Compound & Case & Theory & Remark & Effective correlation energy U [eV] \\
\hline
an interstitial O2 molecule in amorphous InGaZnO4 of low density (5.53 g/cm³) & at a site beside a void where it rests at charge 0 as a triplet O2 molecule, with O bonded to no metal, and O bonded to Zn at 2.38 Å & HISS & a learned potential made the glass; not checked against measurements, and a related check on crystals missed; one site in one model & 0.47 \\
O$_2$ as a molecular interstitial in an amorphous oxide with cation composition In:Ga = 2:1 & adjacent to a void, where the 0 charge state is a spin-triplet O$_2$ molecule with one O coordinated to In at 2.62 Å and the other to no cation & r2SCAN & a learned potential made the glass; not checked against measurements, and a related check on crystals missed; one site in one model & 0.32 \\